Compound, Space group, Method, Mean bond length at the Al site for 2-fold coordination [Å]
orthorhombic Al3 As2 Ga1 N2, Fmm2, PBEsol, 1.968